DFT results

Within PBEsol on HSE06 geometries, a defect pair of Al substituting for Si and Li at an interstitial site (Al_Si–Li_i) in alpha-quartz silica (charge +1, spin 1/2, about C1 symmetry, nucleus: Al with 4 O at 1.67 to 1.82 Å and 1 Li at 2.58 Å, part of the defect, 1.82 Å from the atom with the most spin) (remark: HSE06, which gave the structure, may spread the hole too far; the isotropic part lacks core polarization) is found to have an isotropic ²⁷Al hyperfine coupling a of -16.6 MHz and an axial ²⁷Al hyperfine coupling b (A∥ = a + 2b) of 0.69 MHz.
Within PBEsol ΔSCF on r2SCAN geometries, a defect pair of C substituting for O and Sn substituting for Hf (C_O–Sn_Hf) in baddeleyite-type hafnium oxide (charge +2, on the O site with 3 Hf at 2.04 to 2.14 Å, atom: C with 3 O at 1.40 to 1.45 Å, 1 Sn at 2.09 Å and 1 Hf at 2.72 Å, part of the defect) (remark: such values missed their lab check) is found to have a core-level C 1s binding-energy shift (relative to interstitial C at charge +4) of -3.42 eV.
a vacant As site near the interface of Al2O3 with As-terminated GaAs(001) (3.6 Å into the GaAs from interface 1, the upper As-terminated (001) face of GaAs against Al2O3, at a site bonded to 4 Ga) was studied in TASK (remark: one site in one model; the defect moves or rebonds away from this site; not converged with the cell's size; the same calculation in HSE06 missed its lab check), where its transition level above valence band of GaAs (-1/-3) equals 0.99 eV.
Within PW6B95-D3(BJ)//ωB97X-D3(BJ), the reactant complex of the gas-phase protolysis NiCp2 + PH3 → Ni(PH2)Cp + CpH (triplet) (remark: not checked against measurements) is found to have an enthalpy at 298 K relative to the separated reactants of -6.8 kJ/mol.
Within rev-vdW-DF2, the band of the Hf-O stretch of O bonded to Hf and three Mg (mixed with the Mg-O stretch of O bonded to Hf and three Mg; one mode per cell) at the reacting site after the step O-H* + Hf(NMe2)4 → O-Hf(NMe2)3* + HNMe2 on hydroxylated MgO(111), with 13.1 bridging OH per nm² (0.9 nm² surface cell) (remark: not checked against measurements; the product may have lower forms) is found to have an infrared intensity (per cell, field normal to the surface) of 130 km/mol.
the gas-phase dissociative ionization e⁻ + BMe2(tBu) → BMe(tBu)⁺ + CH3 + 2 e⁻ was studied in ωB97M-V//ωB97X-D3(BJ) (remark: not checked against measurements), where its thermochemical threshold energy at 0 K equals 10.13 eV.
amorphous GeO2 with one added Co atom (charge +2, Fermi level at the gap centre, ⟨lowest-energy site⟩ averaged over the simulation cells) was studied in DD-PBE0 on r2SCAN geometries (remark: not checked against measurements; a learned potential made the glass), where its solution energy (against a free Co atom) equals -5.00 eV.
Within optB88-vdW//rev-vdW-DF2, the dissociation of adsorbed CHCCHCHCHC into adsorbed CHCHCHC and CHC on Ni/Si-terminated NiSi(010) (lattice parameters b < a < c) (remark: the same calculation in rev-vdW-DF2 missed its lab check; the surface itself rearranges; a much lower path may exist) is found to have an activation barrier from the adsorbed reactant of 1.98 eV.
Within HSE06 on r2SCAN geometries, an In atom (bonded to 5 O; 3.65 Å from the defect) at two interstitial H from a split H2 (charge 0; as one H on metal and a hydroxyl; the metals nearest to either H are Zn at 1.6 Å, Ga at 2.4 Å, Zn at 2.5 Å, Ga at 2.6 Å and Zn at 2.7 Å) in a-InGaZnO4 (low density, 5.53 g/cc) (remark: such values missed their lab check, which had only other elements; a learned potential made the glass) is found to have a quadrupole coupling C_Q of ¹¹⁵In of 130 MHz.
Within DD-r2SCAN, a defect pair of a substitutional Al dopant and a substitutional N dopant (Al_Ge–N_Ge) in Ge (germanium) (spin-polarized, total moment 0 μB at charge state 0 and 1 μB at charge state -1) (remark: one charge is never the lowest (negative U); from an extrapolated curve; such values missed their lab check) is found to have a relaxation energy (charge -1, from the geometry of charge 0) of 0.24 eV and a Huang Rhys factor (charge -1, from the geometry of charge 0) of 20.
Within PBEsol, W occupying Ru sites at a symmetric tilt boundary in CsCl-type RuAl (Σ = 5, boundary plane (210), tilt axis [001]) (boundary loaded with 0.84 solute atoms per nm²) (remark: not checked against measurements) is found to have a segregation energy from the same sort of site in bulk RuAl (negative if bound) (most stable site) of -1.87 eV.
Within r2SCAN molecular dynamics, the tellurium recoil atom in Sb2Te3 (antimony telluride) (tetradymite, 6 Sb neighbours, 140 atoms, 0 K, r2SCAN+rVV10 lattice, kick ~3° from a bond line, directed toward the bonded atom, 3° off the nearest bond, θ = 132° from c, impact parameter 0.2 Å at the Sb atom 3.2 Å downstream, one simulation after a 9.09 eV kick) (remark: an atom ends near the limit at which its site counts as vacant) is found to have a number of vacant Sb sites left of 1 and a number of vacant Te sites left of 0.00.